Calculated properties

According to r2SCAN+D3(BJ)-ATM, Y3Sc2Ga2N7 (R-3m, No. 166) has a formation energy per atom of -1.48 eV/atom.
At the HSE level, RbCaAuS2 (Cmme, No. 67) shows a formation energy per atom of -1.32 eV/atom.
At the RPA@r2SCAN level, STe2 (Fmmm) shows a formation energy per atom of 0.25 eV/atom.
According to r2SCAN+SOC, LaIrGaN (P4/nmm, No. 129) has a formation energy per atom of -0.97 eV/atom.